crystal, space group, case, method, remark, result
Ni2Cu5(100) surface, C2/m, 8.2 Å film, r²SCAN, -, mean distance to the closest neighbouring atom 2.446 Å; film thickness (nucleus to nucleus) 7.515 Å; shortest interatomic distance d_min 2.393 Å
HfSi2GeO8, P-1, -, SevenNet-0 (machine-learned potential), -, GH 130.9 GPa; E_VRH 330.6 GPa; highest Γ-point phonon frequency of the simulation cell 836.8 1/cm; Si3GeO8–Hf3GeO8 mixing energy (C2/m endmembers as reference) 82.18 meV per atom; νH 0.263; polycrystalline P-wave velocity 8.018 km/s
ordered Ge0.75Si0.25(11-20) surface, P3m1, "9.9 Å film, hydrogen-capped", GGA-PBEsol, -, EA 3.43 eV
Ti2SnSi3O12, P1, -, r2SCAN+rVV10, -, V/N 14.5 A^3/atom
Ga4Al2N3P3, P3m1, "neutral N vacancy (VN) (site 1 of 3), 36-atom cell", LDA, doubtful, net spin magnetisation per cell 0.321 μB; largest atomic spin magnetic moment 0.020 μB
Fe2PCl, -, sheet, LDA, doubtful, work function 5.59 eV
wurtzite AlAs(11-20) surface, -, 16.0 Å film, GGA-PBE, doubtful: it includes the strain energy of another functional's geometry, surface energy per unit area 0.64 J m⁻²
In3GaAlSb5, R3m, "Hf substituting for In (HfIn) (site 2 of 3), 1 in 12", PET-OMat-S (machine-learned potential), -, substitutional energy 0.76 eV
hexagonal Na3Sb, P63/mmc, "neutral Na vacancy (11-fold site), 24-atom cell", r²SCAN, -, mean outward displacement of first-shell atoms from the defect site -0.111 Å; largest host-atom relaxation distance 0.312 Å
ordered MoSe0.75S1.25, Cm, "neutral Mo vacancy (VMo) (site 1 of 4), 24-atom cell, from the pure elements", PBE+D3(BJ), -, formation energy E_f 5.57 eV
SbNbO4, Pna21, "neutral Nb self-interstitial (Nb_i), 48-atom cell, from the pure elements", GGA-PBEsol, -, formation energy E_f 1.29 eV
Pt2GaSb, Pmn21, "(100) surface, 7.6 Å film", GGA-PBE, doubtful: it includes the strain energy of another functional's geometry, surface energy per unit area 0.93 J m⁻²
MgZnO2, P4/mmm, "neutral Zn vacancy, 32-atom cell, from the pure elements", r²SCAN, -, formation energy E_f 4.31 eV
NaCl-type ThS(110) surface, -, 4.0 Å film, r2SCAN+SOC, doubtful, electronic density of states near the Fermi level (within about 0.2 eV) 1.018 states/eV per atom
VSeS, P-6m2, "neutral Se vacancy (Vac_Se) (site 2 of 2), 36-atom cell", r2SCAN+rVV10, -, electronic density of states near the Fermi level (within about 0.4 eV) 0.278 states/eV per atom; spin polarization near the Fermi level -6.87 %; net spin magnetisation per cell 13.19 μB; largest atomic spin magnetic moment 1.587 μB
chalcopyrite AgGaS2, I-42d, "(110) surface, 6.0 Å film", PBE+D3(BJ), doubtful: it includes the strain energy of another functional's geometry, surface energy per unit area 0.66 J m⁻²
ordered W0.5Mo0.5O2(100) surface, Cmmm, 7.0 Å film, GGA-PBEsol, -, surface energy per unit area 1.55 J m⁻²
BaCu2PAs(100) surface, I4mm, 8.2 Å film, r²SCAN, doubtful: it includes the strain energy of another functional's geometry, surface energy per unit area 0.64 J m⁻²
In5Al3As2Sb6, Pm, -, PET-OMat-S (machine-learned potential), -, elastic-constant Debye temperature TD 223.7 K
GaAl3P2As2, Pm, "neutral antisite As on the P sublattice (AsP) (next to 3 Al and 1 Ga), 32-atom cell", GGA-PBE, -, computed maximum bandgap in the neighbourhood of the Fermi energy 1.440 eV; computed HOMO-LUMO energy gap ΔEHL 1.440 eV
ordered WGe0.5Si1.5, Amm2, -, GGA-PBE, -, heat of formation -0.21 eV atom⁻¹
Sn3PbSe4, Pm-3m, -, LDA, -, V/N 25.9 A^3/atom
ordered GeS0.5Te0.5(010) surface, Cm, 12.1 Å film, GGA-PBE, -, EA 4.05 eV
TaWN2(11-20) surface, P-6m2, 4.4 Å film, PET-OMAD-S (machine-learned potential), -, surface energy per unit area 2.60 J m⁻²